* HfSiO4 (I41/amd), F on O's site next to Y on Hf's site, in its lowest form at each charge: r2SCAN meta-GGA (remark: not checked against measurements) relaxation volume (charge 0) 8.7 Å³, slope of the formation energy with tensile biaxial strain in the (001) plane (charge 0) -160 meV/%, slope of the formation energy with tensile strain under uniaxial stress along [100] (charge 0, minimum over orientations) -91 meV/%, slope of the formation energy with tensile strain under uniaxial stress along [100] (charge 0, maximum over orientations) -61 meV/%
* TaB2 (P6/mmm), F trapped at a vacancy of B, F next to 1 B: r2SCAN meta-GGA (remark: the real crystal is probably full of vacancies, unlike this ideal one; rough, from a coarse k-mesh) relaxation volume 7.9 Å³
* wurtzite GaN, O_N–Mn_Ga complex, most stable geometry for each charge state: r2SCAN meta-GGA (remark: not checked against measurements) relaxation volume (charge 0) 3.7 Å³, slope of the formation energy with tensile biaxial strain in the (001) plane (charge 0) -76 meV/%, slope of the formation energy with tensile strain under uniaxial stress along [100] (charge 0, minimum over orientations) -28 meV/%, slope of the formation energy with tensile strain under uniaxial stress along [100] (charge 0, maximum over orientations) -21 meV/%
* β-Ga2O3, Ga_i–Zn_Ga complex, most stable geometry for each charge state: HSE06 hybrid DFT (remark: not checked against measurements) relaxation volume (charge +2, Fermi level at the valence band top) 15.4 Å³, relaxation volume (charge +2, Fermi level at the conduction band bottom) 30.2 Å³, slope of the formation energy with tensile biaxial strain in the (001) plane (charge +2, Fermi level at the valence band top) -199 meV/%, slope of the formation energy with tensile strain under uniaxial stress along [100] (charge +2, Fermi level at the valence band top) -113 meV/%
* rutile SnO2 (P4_2/mnm), N_i, in the lowest-lying minimum on its diffusion path: GGA-PBEsol (remark: a rival form or path lies close; not checked against measurements) relaxation volume (charge +1, Fermi level at the valence band top) 9.1 Å³, relaxation volume (charge +1, Fermi level at the conduction band bottom) 17.7 Å³
* wurtzite AlN (P63mc), Ge on Al's site next to Mg on Al's site, in its lowest form at each charge: HSE06 hybrid DFT (remark: the pair may not be bound; not checked against measurements) relaxation volume (charge -2, Fermi level at the valence band top) 14.5 Å³, relaxation volume (charge -2, Fermi level at the conduction band bottom) 0.5 Å³, slope of the formation energy with tensile biaxial strain in the (001) plane (charge -2, Fermi level at the valence band top) -377 meV/%, slope of the formation energy with tensile strain under uniaxial stress along [100] (charge -2, Fermi level at the valence band top, minimum over orientations) -139 meV/%, slope of the formation energy with tensile strain under uniaxial stress along [100] (charge -2, Fermi level at the valence band top, maximum over orientations) -130 meV/%
* AlZr (Cmcm), V_Zr–N_i complex, in a hole beside the vacant site: r2SCAN meta-GGA (remark: another form has nearly the same energy) relaxation volume (192-site supercell) -4.8 Å³, distance from the defect atom to the nearest Al atom 2.02 Å, distance from the N defect atom to the center of the vacant site 3.72 Å
* TiC (Fm-3m), one P atom captured by the Ti monovacancy, P coordinated to 4 C, host C in off-lattice positions: r2SCAN meta-GGA (remark: rough, from a coarse k-mesh) relaxation volume 2.7 Å³
* monoclinic HfO2 (P21/c), interstitial Ni, in its lowest form at each charge: r2SCAN meta-GGA (remark: not checked against measurements) relaxation volume (charge +1, Fermi level at the valence band top) 6.4 Å³, relaxation volume (charge +1, Fermi level at the conduction band bottom) 7.3 Å³
* zinc-blende GaP, vanadium atom occupying a gallium lattice site, most stable geometry for each charge state: DD-r2SCAN (remark: not checked against measurements) relaxation volume (charge -1, Fermi level at the valence band top) 3.9 Å³, relaxation volume (charge -1, Fermi level at the conduction band bottom) 6.7 Å³, slope of the formation energy with tensile biaxial strain in the (001) plane (charge -1, Fermi level at the valence band top) -25 meV/%, slope of the formation energy with tensile strain under uniaxial stress along [110] (charge -1, Fermi level at the valence band top, minimum over orientations) -25 meV/%, slope of the formation energy with tensile strain under uniaxial stress along [110] (charge -1, Fermi level at the valence band top, maximum over orientations) 1 meV/%
* θ-Al2O3, N_O–Mg_Al complex, most stable geometry for each charge state: DD-r2SCAN (remark: the pair may not be bound; not checked against measurements) relaxation volume (charge -1, Fermi level at the valence band top) 7.6 Å³, relaxation volume (charge -1, Fermi level at the conduction band bottom) 0.4 Å³
* argutite (GeO2), Cu_i, in the lowest-lying minimum on its diffusion path: HSE06 hybrid DFT (remark: a rival form or path lies close; not checked against measurements) relaxation volume (charge +1, Fermi level at the valence band top) 12.9 Å³, relaxation volume (charge +1, Fermi level at the conduction band bottom) 21.4 Å³
* ZrN (Fm-3m), migration of the phosphorus interstitial, at the rate-limiting saddle point for three-dimensional migration, P adjacent to 2 N and 2 Zr, while at equilibrium P replaces one N and pushes it off its site: r2SCAN meta-GGA (remark: rough, from a coarse k-mesh) relaxation volume 22.3 Å³
* Nb4N3 (I4/mmm), one H atom captured by the Nb monovacancy, most stable of the nonequivalent Nb vacancy sites, H neighboring 5 Nb: r2SCAN meta-GGA (remark: rough, from a coarse k-mesh) relaxation volume -3.0 Å³
* ZrSiO4 (I41/amd), interstitial Hf, in the lowest form on its migration path: GGA-PBEsol (remark: not checked against measurements) relaxation volume (charge +4, Fermi level at the valence band top) 17.3 Å³, relaxation volume (charge +4, Fermi level at the conduction band bottom) 33.9 Å³
* Zr (P6_3/mmc), migration of the boron interstitial, at the highest-energy saddle point for 3D diffusion, B coordinated by 6 Zr: r2SCAN meta-GGA (remark: rough, from a coarse k-mesh) relaxation volume 7.7 Å³
* hexagonal La2O3 (P-3m1), Hf on La's site next to N on O's site, in its lowest form at each charge: DD-r2SCAN (remark: not checked against measurements) relaxation volume (charge 0) -2.9 Å³, slope of the formation energy with tensile biaxial strain in the (001) plane (charge 0) 94 meV/%, slope of the formation energy with tensile strain under uniaxial stress along [100] (charge 0) 18 meV/%
* c-In2O3, F_i–Mo_In complex, most stable geometry for each charge state: HSE06 hybrid DFT (remark: not checked against measurements) relaxation volume (charge 0) 1.4 Å³
* ordered Hf0.5Zr0.5O2 (Pc), Y_Hf–Sc_Hf complex, chemically ordered alloy, most stable configuration at every charge state: HSE06 hybrid DFT (remark: not checked against measurements) relaxation volume (charge 0) 12.2 Å³, slope of the formation energy with tensile biaxial strain in the (001) plane (charge 0) -166 meV/%, slope of the formation energy with tensile strain under uniaxial stress along [100] (charge 0) -7 meV/%
* beta-Si3N4, O_N–Al_Si complex, most stable geometry for each charge state: HSE06 hybrid DFT (remark: not checked against measurements) relaxation volume (charge 0) 2.7 Å³, slope of the formation energy with tensile biaxial strain in the (001) plane (charge 0) -39 meV/%, slope of the formation energy with tensile strain under uniaxial stress along [100] (charge 0, minimum over orientations) -28 meV/%, slope of the formation energy with tensile strain under uniaxial stress along [100] (charge 0, maximum over orientations) 6 meV/%
* W (Pm-3n), C trapped at a vacancy, the lowest of the inequivalent W sites, C next to 6 W: r2SCAN meta-GGA (remark: rough, from a coarse k-mesh) relaxation volume -5.2 Å³
* cubic Sc2O3 (Ia-3), F on O's site next to N on O's site, in its lowest form at each charge: r2SCAN meta-GGA (remark: not checked against measurements) relaxation volume (charge -1, Fermi level at the valence band top) 6.6 Å³, relaxation volume (charge -1, Fermi level at the conduction band bottom) 5.3 Å³
* α-quartz SiO2 (P3_221), F_i–Sn_Si complex, most stable geometry for each charge state: HSE06 hybrid DFT (remark: not checked against measurements) relaxation volume (charge 0) 32.8 Å³
* Nb (Im-3m), P_Nb: GGA-PBEsol (remark: this method missed its lab check) relaxation volume -7.0 Å³